## anatase TiO₂ in No. 141, V_O-Hᵢ associate, defect charge of +1
r²SCAN results
remark: such values missed their lab check, which had only other elements; the H fills the vacancy
mean initial-state Ti 2p binding energy shift of 2 atoms at 2.0 Å from the defect centre, relative to the pristine crystal: -0.10 eV
initial-state Ti 2p core-level shift ΔE_B with respect to the perfect crystal for the atom at 2.1 Å from the defect centre: 0.00 eV
mean initial-state Ti 2p binding energy shift of 2 atoms at 4.3 Å from the defect centre, relative to the pristine crystal: 0.20 eV